Calculated properties

rev-vdW-DF2 gives Rh(CH2CHCH2)(CO)2* decomposition to Rh(CO)2* + CH2CHCH2* on an Si-terminated MnP-type RhSi(011) slab with axes labelled so that b < a < c a length of the breaking Rh-C bond in the transition state of 2.67 angstrom, a ν‡ (magnitude of the imaginary frequency, fixed slab) of 40 cm⁻¹, a q_Bader(ads) at the TS of -0.96 e and a ZPE difference between transition state and initial state of -0.03 eV.
rev-vdW-DF2 predicts that the reaction Rh(C2H5)(PF3)2* + H* → Rh(PF3)2* + C2H6* on Al/Rh-terminated RhAl(110) has a length of the breaking Rh-C bond in the transition state of 2.33 angstrom, a TS C···H distance (bond formation) of 1.60 angstrom, a ν‡ (magnitude of the imaginary frequency, fixed slab) of 796 cm⁻¹, a q_Bader(ads) at the TS of -0.88 e and a ZPE difference between transition state and initial state of 0.00 eV.
rev-vdW-DF2 gives the reaction RhCl(CO)* → RhCl* + CO* on Rh(111) precovered with 6.0 N per nm² (1.01 nm² cell) (remark: the layer has a lower arrangement that the search missed; the barrier may be too high, as the path starts above the reactants' lowest state; the layer rearranges into a higher form than its reference, and a lower one may exist) a length of the breaking Rh-C bond in the transition state of 2.52 angstrom, a ν‡ (magnitude of the imaginary frequency, fixed slab) of 76 cm⁻¹, a q_Bader(ads) at the TS of -0.12 e and a ZPE difference between transition state and initial state of -0.04 eV.